First-principles data

Formula, System, Theory, Remark, ΔγGB (specific resistance change from the clean GB) [fΩ m²], Areal resistance [fΩ m²], Mean electron reflectance [%], Landauer conductance per unit area [×10¹⁵ S/m²]
Sn at the Σ3 (111) symmetric tilt boundary about [1-10] in bcc Mo, "substitutional solute on the Mo site, 1.45 atoms nm⁻²", LAK + Landauer transport, the same calculation in r2SCAN missed its lab check on pure metals' clean boundaries; may not be converged, 0.084, 0.891, 50.8, 0.5709